Simulation summary

formula, system, method, remark, result
α-cristobalite SiO₂(101) with a single-silanol surface concentration of 4.9 × 10¹⁴ cm⁻², "reaction O-InMe2* + H → O-InMe* + CH4 (ligand's removal by a hydrogen atom; following O-H* + InMe3 → O-InMe2* + CH4; the grafted In is bonded to one O and one OH of the surface), cell area 1.63 nm²", r²SCAN+rVV10, "an electron probably moves, or a bond changes, on adsorption; the surface has already gained unpaired spins", ΔZPE (adsorbed reactants → transition state) -0.01 eV; zero-point vibrational energy (ZPVE) correction to the adsorption energy prior to reaction 0.08 eV
H-covered Si(001)-2×1, "reaction CH3(g) + H* → CH4(g) (abstraction by a radical) at a surface Si atom, 2.36 nm² cell", r²SCAN+rVV10, -, ΔZPE (adsorbed reactants → transition state) -0.01 eV; ZPE correction to the TS energy (relative to separated reactants) 0.02 eV; zero-point vibrational energy (ZPVE) correction to the adsorption energy prior to reaction 0.03 eV; zero-point energy correction to the reaction energy (separated reactants to separated products) 0.19 eV